Sc<sub>2</sub>Mo<sub>4</sub>Ga<sub>3</sub>C<sub>3</sub> (#15) by DFT (r2SCAN) => minimum molybdenum–carbon bond distance d<sub>min</sub> 2.07 Å, minimum scandium–carbon bond distance d<sub>min</sub> 2.31 Å, nearest-neighbour Ga–Ga distance 2.72 Å